- NiCrTeO6 in P-31c: r²SCAN+U mean net atomic charge of Ni from Bader analysis 1.44 e, mean net atomic charge of Cr from Bader analysis 2.08 e, mean net atomic charge of Te from Bader analysis 3.42 e, mean net atomic charge of O from Bader analysis -1.16 e